Simulation summary

compound; symmetry; theory; root-mean-square Fermi velocity [10⁵ m/s]; plasma frequency along a [eV]; plasma frequency along b [eV]; plasma frequency along c [eV]
MgHg3; Pm-3m; r²SCAN; 13.07; 8.08; 8.08; 8.08